{"compound": "BaIn₂Sb", "space_group": "No. 99", "system": "neutral vacant In site, 32-atom host supercell, chemical potentials taken from the elemental phases", "method": "BEEF-vdW", "remark": "doubtful: it includes the strain energy of another functional's geometry", "E_form [eV]": 0.34}
{"compound": "CuZrBr₆", "space_group": "No. 5", "system": "neutral vacant Br site (next to 1 Cu), 32-atom host supercell, chemical potentials taken from the elemental phases", "method": "LDA", "remark": "doubtful: it includes the strain energy of another functional's geometry", "E_form [eV]": 0.98}